## Sn2GeO6 (space group P42/mnm)
r2SCAN+rVV10 results
formation energy per atom: -1.91 eV atom⁻¹

## NdTiTe3 (space group P21/m)
r2SCAN+rVV10 results
formation energy per atom: -1.21 eV atom⁻¹

## RbTiCdAs2 (space group Cmme), spin-unpolarized
r2SCAN meta-GGA results
formation energy per atom: -0.65 eV atom⁻¹

## Ag2Fe2ZrO5 (space group P1)
r2SCAN+U results
formation energy per atom: -1.76 eV atom⁻¹

## HgZn2In4Se9 (space group P1)
r2SCAN+rVV10 results
formation energy per atom: -0.67 eV atom⁻¹

## Mn2Pd (space group Cmcm)
r2SCAN meta-GGA results
formation energy per atom: -0.36 eV atom⁻¹

## SrCoSb2S5 (space group P-1)
r2SCAN meta-GGA results
formation energy per atom: -0.77 eV atom⁻¹

## NiZrSe5 (space group P21/m)
r2SCAN+rVV10 results
formation energy per atom: -0.83 eV atom⁻¹